Computed values

transition-state theory on rev-vdW-DF2//r2SCAN+rVV10 gives the reaction O-H* + SiH4 → O-SiH3* + H2 on SiOCH model surface of methylated a-SiO2 (2.8 Si-CH3/nm², 1.4 OH/nm²) (1.45 nm² supercell, gas pressure 10 Pa) (remark: not checked against measurements; one patch of a glass that a learned potential made; the slab may have a lower form) a log10 k in s⁻¹ for the product desorption step at 250 °C of 12.3.

B2GP-PLYP-D3(BJ)//ωB97X-D3(BJ) predicts that the gas-phase ion-pair formation e⁻ + AlCl3(NMe3) → AlCl2(NMe3)⁺ + Cl⁻ + e⁻ (remark: not checked against measurements) has a thermodynamic threshold (T = 0 K) of 7.61 eV.

LAK + Landauer transport predicts that the Σ33 (714)[11-2] symmetric tilt grain boundary in bcc Mo (remark: the same calculation in r2SCAN missed its lab check) has an ASR (area-specific resistance) of 0.838 fΩ m², a mean electron reflection probability of 49.2 % and a Landauer conductance per unit area of 0.5875 ×10¹⁵ S/m².

r2SCAN+rVV10//rev-vdW-DF2 gives SiH3I_ad → SiH3_ad + I_ad on PtSi (011) (Si-terminated, axes b < a < c) (remark: not checked against measurements) a ΔE_rxn (species adsorbed separately) of -1.60 eV.

r2SCAN+rVV10 gives a cluster of 4 Fe atoms on a MoS2 monolayer (lowest-energy geometry found, no chemical reaction with the support) (remark: this method missed its lab check) an island binding energy per atom with respect to well-separated adatoms (> 0 if bound) of 0.69 eV, an excess energy per atom relative to the bulk metal of 2.13 eV and an Eb/n relative to isolated gas-phase atoms (positive = bound) of 2.76 eV.

r2SCAN+rVV10 gives wz-AlN:Ca,Ti with 4.17% Ca and 4.17% Ti as percentages of all cation sites (cell relaxed to zero stress, single Al44Ca2Ti2N48 SQS, all units switched together via the layered hexagonal phase) an average displacement of the anions with respect to the cations of 1.168 Å and an effective charge of an anion over its travel of -2.99 e.

PBEsol on r2SCAN+rVV10 geometries gives a substrate-free HfO2 film 8 cation layers thick, cut parallel to the (100) plane of the tetragonal P42/nmc crystal (bare surfaces, 2 × 1 lateral supercell, indices for lattice parameters 3.6, 3.6 and 5.2 Å) (remark: not checked against measurements) a relative energy of the parent bulk polymorph, referenced to bulk monoclinic P21/c of 134.8 meV per cation.

ωB97X-D3(BJ) predicts that the product complex of the gas-phase reaction Si(CH3)2(N(CH3)2)2 + Si(CH3)(OSiH3)3 → Si(CH3)3(N(CH3)2) + Si(OSiH3)3(N(CH3)2) (singlet; second reactant: a molecular model of a methyl; surface modeled: a low-k organosilicate) has a Si-N internuclear distance for the bond formed in going from reactants to products of 1.69 Å and a Mayer bond order (MBO) of the Si–N bond created during the reaction of 1.25.

HSE06 hybrid DFT predicts that N substituting for O in rhombohedral lithium metaniobate [R3c] (remark: a further charge may be stable; not checked against measurements) has a maximum stable charge state of 5 e and a minimum stable charge q_min of -1 e.

ωB97M-V/C-PCM//B3LYP-D4 predicts that HF-induced Al–O bond scission in Al(OH)2(H2O)-OSi(OH)3 (a cluster representing aluminum silicate) in water (3 additional explicit waters, etchant concentration 1 mol/L, via initial coordination of the entering group to the metal) (remark: this method missed its lab check; includes the metal's uptake of water; the metal may hold too few waters; forms with a further bridge, which can be much lower, were left out) has a free energy of the product complex with respect to the isolated reactants at 25 °C of -30.8 kJ mol⁻¹.

B2GP-PLYP-D3(BJ)//ωB97X-D3(BJ) gives the gas-phase dissociation TiCpMe → TiMe + Cp (remark: not checked against measurements) a 0 K bond dissociation energy of 4.45 eV.

BEEF-vdW on rescaled rev-vdW-DF2 geometries gives subsurface B interstitial at the Si-terminated C54 TiSi2(111) surface (axes a < b < c, 1.5 B atoms/nm², most stable site up to 2.15 Å deep) (remark: the same calculation in rev-vdW-DF2 missed its lab check on pure metals; the clean surface is partly reconstructed) an E_abs(B) vs. BH3(g) − 3/2 H2(g) (exothermic if < 0) of -0.41 eV and an energy relative to the adsorbed state B* of 0.10 eV.